LaHAt2 in R3m, fixed LaFAt2 cell
functional: vdW-DF2
isotropic shear modulus μ (Hill approximation): 8.41 GPa
polycrystalline Young's modulus (Hill): 21.35 GPa
stiffness matrix element C11: 47.20 GPa
stiffness matrix element C12: 13.80 GPa
stiffness matrix element C13: 4.39 GPa

La2Ni4InSi3 in P-4m2
functional: MACE-MPA-0 (machine-learned potential)
isotropic shear modulus μ (Hill approximation): 40.32 GPa
polycrystalline Young's modulus (Hill): 106.4 GPa
stiffness matrix element C11: 155.7 GPa
stiffness matrix element C12: 49.25 GPa
stiffness matrix element C13: 83.53 GPa
stiffness matrix element C33: 145.4 GPa

Ta7Ge in Pm-3
functional: PET-OMat-S (machine-learned potential)
isotropic shear modulus μ (Hill approximation): 64.66 GPa
polycrystalline Young's modulus (Hill): 173.5 GPa
stiffness matrix element C11: 286.8 GPa
stiffness matrix element C12: 130.5 GPa
stiffness matrix element C44: 56.95 GPa
Poisson's ratio (Voigt–Reuss–Hill average): 0.342

Mn2FeAl2B2 in Cmmm
functional: SevenNet-0 (machine-learned potential)
remark: doubtful: it relaxed to a cell whose proportions differ from the given one's by over 8%
isotropic shear modulus μ (Hill approximation): 95.41 GPa
polycrystalline Young's modulus (Hill): 249.4 GPa
Poisson's ratio (Voigt–Reuss–Hill average): 0.307
longitudinal sound speed in the polycrystalline material: 7.647 km s⁻¹
transverse acoustic velocity vT in polycrystalline form: 4.035 km s⁻¹
Debye temperature ΘD from the average sound velocity: 628.3 K

AcLaTl2Te3Se in P1
functional: PET-OMat-S (machine-learned potential)
isotropic shear modulus μ (Hill approximation): 14.69 GPa
polycrystalline Young's modulus (Hill): 36.87 GPa
highest zone-center phonon frequency of the computed cell: 130.3 1/cm
total-energy difference E − E(ordered Pm): -2.914 meV/atom
Poisson's ratio (Voigt–Reuss–Hill average): 0.255
longitudinal sound speed in the polycrystalline material: 2.590 km s⁻¹

BeSiSb2 in Amm2
functional: PBEsol
isotropic shear modulus μ (Hill approximation): 34.35 GPa
polycrystalline Young's modulus (Hill): 86.57 GPa
Poisson's ratio (Voigt–Reuss–Hill average): 0.260
longitudinal sound speed in the polycrystalline material: 4.697 km s⁻¹
transverse acoustic velocity vT in polycrystalline form: 2.675 km s⁻¹
Debye temperature ΘD from the average sound velocity: 305.8 K

Li3NpS4 in C2/c
functional: MACE-MPA-0 (machine-learned potential)
isotropic shear modulus μ (Hill approximation): 21.94 GPa
polycrystalline Young's modulus (Hill): 54.50 GPa
highest zone-center phonon frequency of the computed cell: 329.9 1/cm
total-energy difference E − E(ordered Fmmm): -14.63 meV/atom
Poisson's ratio (Voigt–Reuss–Hill average): 0.242
longitudinal sound speed in the polycrystalline material: 3.899 km s⁻¹

YSc4N5 in I4/m
functional: PET-MAD-S 1.6 (machine-learned potential)
isotropic shear modulus μ (Hill approximation): 151.7 GPa
polycrystalline Young's modulus (Hill): 355.1 GPa
stiffness matrix element C11: 383.8 GPa
stiffness matrix element C12: 78.02 GPa
stiffness matrix element C13: 79.19 GPa
stiffness matrix element C33: 375.5 GPa

Ni3AgSn2Sb in Cm
functional: SevenNet-l3i5 (machine-learned potential)
isotropic shear modulus μ (Hill approximation): 30.00 GPa
polycrystalline Young's modulus (Hill): 81.23 GPa
Poisson's ratio (Voigt–Reuss–Hill average): 0.354
longitudinal sound speed in the polycrystalline material: 3.922 km s⁻¹
transverse acoustic velocity vT in polycrystalline form: 1.866 km s⁻¹
Debye temperature ΘD from the average sound velocity: 239.8 K

Au3Ni5 in I-4m2
functional: MACE-MPA-0 (machine-learned potential)
isotropic shear modulus μ (Hill approximation): 54.94 GPa
polycrystalline Young's modulus (Hill): 147.9 GPa
stiffness matrix element C11: 197.5 GPa
stiffness matrix element C12: 146.9 GPa
stiffness matrix element C13: 134.6 GPa
stiffness matrix element C33: 214.1 GPa

Y2TaNbO8 in P2
functional: MACE-MPA-0+D3(BJ) (machine-learned potential)
isotropic shear modulus μ (Hill approximation): 65.00 GPa
polycrystalline Young's modulus (Hill): 170.3 GPa
Poisson's ratio (Voigt–Reuss–Hill average): 0.310
longitudinal sound speed in the polycrystalline material: 6.052 km s⁻¹
transverse acoustic velocity vT in polycrystalline form: 3.177 km s⁻¹
Debye temperature ΘD from the average sound velocity: 456.3 K

NbRuFeIn in F-43m
functional: PET-OMat-S (machine-learned potential)
isotropic shear modulus μ (Hill approximation): 84.26 GPa
polycrystalline Young's modulus (Hill): 220.8 GPa
stiffness matrix element C11: 291.4 GPa
stiffness matrix element C12: 145.4 GPa
stiffness matrix element C44: 92.75 GPa
Poisson's ratio (Voigt–Reuss–Hill average): 0.310